Calculated properties

DFT-PBEsol run on Q³ α-cristobalite SiO₂(101) surface (4.9 SiOH nm⁻²), band of the Si-O stretch of OH bonded to Si and Zr (one mode per cell) at the reacting site before the step Zr-O-H* + HfCl4 → Zr-O-HfCl3* + HCl (earlier: ZrCl4 binds at O-H and loses Cl as HCl, then H2O replaces the grafted group's Cl with OH, releasing HCl (three times)), A_cell = 1.6 nm² (remark: such values missed their lab check in r2SCAN+rVV10) finished: harmonic frequency = 831 cm^-1